{"compound": "orthorhombic Co2Te", "space_group": "No. 63", "method": "r²SCAN+rVV10", "remark": "doubtful", "average volume per atom [Å³ per atom]": 18}
{"compound": "tetragonal PtTiGeSi", "space_group": "No. 99", "method": "MACE-MPA-0 (machine-learned potential)", "average volume per atom [Å³ per atom]": 15}
{"compound": "tetragonal WPd3", "space_group": "No. 123", "method": "MACE-MPA-0 (machine-learned potential)", "lowest ω_opt(Γ) (< 0 if imaginary) [cm^-1]": 90.24}
{"compound": "triclinic Mg2Sn2PAs3", "space_group": "No. 1", "method": "DFT-HSE06", "calculated electronic band gap [eV]": 1.5}
{"compound": "orthorhombic GaAl4N5", "space_group": "No. 44", "method": "N12", "remark": "doubtful", "effective mass of electrons [m_e]": 0.38}
{"compound": "monoclinic Mn3Ag11", "space_group": "No. 12", "method": "PBEsol+DMFT", "largest lasting magnetic moment of any d shell in the paramagnetic regime [Bohr magnetons]": 3.843, "largest instantaneous d-shell magnetic moment [Bohr magnetons]": 3.916}
{"compound": "trigonal In2AlP2As", "space_group": "No. 156", "method": "GFN1-xTB (tight binding)", "elastic stiffness c44 [GPa]": 18.87, "ν_VRH": 0.340, "calculated Vickers hardness (empirical relation) [GPa]": 3.379, "polycrystalline P-wave velocity [km/s]": 4.579, "transverse elastic wave velocity in the polycrystal [km/s]": 2.256, "ΘD (elastic) [K]": 258.7}
{"compound": "monoclinic PNO2F6", "space_group": "No. 12", "method": "HSE06+D3", "min. O–1NN distance [Å]": 1.122, "maximum distance from O to its first-shell neighbors [Å]": 1.122}
{"compound": "orthorhombic CuZnGa2", "space_group": "No. 63", "method": "DFT-HSE06", "density of states within about 0.2 eV of the Fermi energy [states/eV per atom]": 0.251}
{"compound": "orthorhombic Ti3Pt3GeSi2", "space_group": "No. 44", "method": "SevenNet-0 (machine-learned potential)", "Hill shear modulus [GPa]": 21.12, "Hill Young's modulus EH [GPa]": 60.57, "ν_VRH": 0.434, "polycrystalline P-wave velocity [km/s]": 4.461, "transverse elastic wave velocity in the polycrystal [km/s]": 1.523, "ΘD (elastic) [K]": 199.1}
{"compound": "hexagonal xenon", "space_group": "No. 194", "method": "PET-OMAD-S+D3(BJ) (machine-learned potential)", "average volume per atom [Å³ per atom]": 55}
{"compound": "monoclinic disilver carbonate", "system": "-1% uniaxial strain along [001]", "method": "DFT-PBEsol", "remark": "doubtful: it relaxed to a cell whose proportions differ from the given one's by over 8%", "hole effective mass mh* harmonically averaged over directions [m_e]": 1.066, "E_strain [meV/atom]": 0.170, "uniaxial normal stress (compression negative) [GPa]": -0.367}
{"compound": "rhombohedral Ge4STe3", "space_group": "No. 160", "system": "+0.5% biaxial strain in the (0001) plane", "method": "DFT-PBEsol", "E_strain [meV/atom]": 0.215, "⟨σ∥⟩ (tension positive) [GPa]": 0.346}
{"compound": "trigonal GeAs4STe6", "space_group": "No. 164", "method": "DFT (LDA)", "hole effective mass mh* harmonically averaged over directions [m_e]": 0.272}
{"compound": "SrMg2Hg6", "space_group": "Immm", "method": "DFT-PBEsol", "density of states within about 0.2 eV of the Fermi energy [states/eV per atom]": 0.378}
{"compound": "orthorhombic Al3NbO7", "space_group": "No. 62", "method": "DFT-PBEsol", "remark": "without LO-TO splitting", "top zone-centre optical mode [cm^-1]": 1024}